DFT results

| Crystal | Symmetry | Method | N(E) within ~0.2 eV of E_F [states/eV per atom] |
|---|---|---|---|
| Zr3TaGe2 | P-3m1 | HSE12 | 0.271 |